Computed values

Calculations on MnRu3Co (I4mm, tetragonal) with PBEsol (remark: not the ground state) yield a net magnetization of 0.13 Bohr magnetons per atom.
Calculations on FeIr3 (P6_3/mmc, hexagonal) (with the lattice vectors of MoIr3) with r2SCAN yield a net magnetization of 0.86 Bohr magnetons per atom.
With HSE06, we obtain for rutile vanadium(IV) oxide (P4_2/mnm, tetragonal) (+1.5% [001]/[100] shear strain) a net magnetization of 0.33 Bohr magnetons per atom.
Calculations on Mo2Co5Ir (Amm2) with rev-vdW-DF2 yield a net magnetization of 0.19 Bohr magnetons per atom.
With r2SCAN, we obtain for Fe3Co3Pd2 (P4mm, tetragonal) (under 12 GPa pressure) a net magnetization of 1.83 Bohr magnetons per atom.
With PBEsol, we obtain for MnRhAsO (Pmmn, orthorhombic) (++−− spin pattern) a net magnetization of 0.00 Bohr magnetons per atom.
Calculations on V2Cr2Al5 (Immm, orthorhombic) ((001)-plane biaxial strain: -1%) with r2SCAN yield a net magnetization of 0.20 Bohr magnetons per atom.
With r2SCAN, we obtain for Mn4Fe8CoNi (C2, monoclinic) (remark: doubtful: the result may owe much to the strain of another method's geometry) a net magnetization of 2.53 Bohr magnetons per atom.
Calculations on Ca2CoPt3 (C2/m) with r2SCAN yield a net magnetization of 0.00 Bohr magnetons per atom.
Calculations on Fe3Co4Sn2 (P-3m1, trigonal) with PBEsol+SOC yield a net magnetization of 1.47 Bohr magnetons per atom.
With r2SCAN, we obtain for AcRuCoO6 (P312, trigonal) ((10-10)-plane biaxial strain: -1%) a net magnetization of 0.22 Bohr magnetons per atom.
With RS-DDH, we obtain for Ag2CuF4 (Cmce, orthorhombic) ((001) in-plane biaxial strain of +1%, no out-of-plane cell relaxation) a net magnetization of 0.14 Bohr magnetons per atom.
With PBEsol, we obtain for CsRbNiI5 (Imm2, orthorhombic) a net magnetization of 0.12 Bohr magnetons per atom.
Calculations on Hf3NbCu4 (P4/mmm) with WC (remark: doubtful) yield a net magnetization of 0.06 Bohr magnetons per atom.
Calculations on MnFePdNi9 (P4mm, tetragonal) with LDA (VWN) yield a net magnetization of 0.92 Bohr magnetons per atom.
Calculations on CrMn2I6 (C2/m, monoclinic) ((001) in-plane biaxial strain of +1%, no out-of-plane cell relaxation) with BEEF-vdW yield a net magnetization of 1.56 Bohr magnetons per atom.
With vdW-DF-cx, we obtain for Y2CoCrO6 (R-3, rhombohedral) a net magnetization of 0.30 Bohr magnetons per atom.
With WC, we obtain for β-cobalt metal a net magnetization of 1.58 Bohr magnetons per atom. Measurements on Co (Fm-3m) find a saturation moment per atom of 1.7 μB (fcc, bulk phase value).
With r2SCAN, we obtain for Cr2Ti3O8 (C2/m) (remark: doubtful: the cells may be in different spin or electronic states, so their differences needn't come from the stated change) a net magnetization of 0.46 Bohr magnetons per atom.
Calculations on HfTi2VO8 (C222, orthorhombic) ((100) in-plane biaxial strain of +1.6%, no out-of-plane cell relaxation) with SCAN yield a net magnetization of 0.08 Bohr magnetons per atom.
Calculations on Fe14CoPd (I4/mmm) with r2SCAN yield a net magnetization of 2.45 Bohr magnetons per atom.
With HSE06, we obtain for FeCu12In3 (P4/mmm, tetragonal) (+1.5% uniaxial strain parallel to [100]) (remark: doubtful: the run may have ended in a false, metastable or unconverged electronic or spin state) a net magnetization of 0.18 Bohr magnetons per atom.
With LDA+U, we obtain for Ba2GaFe3O8 (P3) (remark: not the ground state) a net magnetization of 1.07 Bohr magnetons per atom.
Calculations on LuPt2Ni (P4/mmm, tetragonal) with LDA yield a net magnetization of 0.06 Bohr magnetons per atom.
Calculations on MnGa4 (Im-3m, cubic) ((110)-plane biaxial strain: +2%) with r2SCAN (remark: not the ground state) yield a net magnetization of 0.18 Bohr magnetons per atom.
With r2SCAN, we obtain for MnFeCoNi9 (P4mm) a net magnetization of 1.23 Bohr magnetons per atom.
With r2SCAN, we obtain for Eu3SnZnTe5 (R3m) a net magnetization of 2.10 Bohr magnetons per atom.
With HSEsol, we obtain for BiNi2GaO6 (R3, rhombohedral) ((11-20)-plane biaxial strain: -1.2%) a net magnetization of 0.20 Bohr magnetons per atom.
Calculations on PdNi2In (P4/mmm, tetragonal) with AM05 yield a net magnetization of 0.15 Bohr magnetons per atom.
With rev-vdW-DF2, we obtain for Ti2Re2S7Se (P3m1) (at 2 GPa) a net magnetization of 0.02 Bohr magnetons per atom.
With HSE06, we obtain for Sc2IrCrO8 (Cmmm) a net magnetization of 0.25 Bohr magnetons per atom.
Calculations on RbPrS2 (R-3m) (+0.75% biaxial strain in the (0001) plane) with PBEsol yield a net magnetization of 0.50 Bohr magnetons per atom.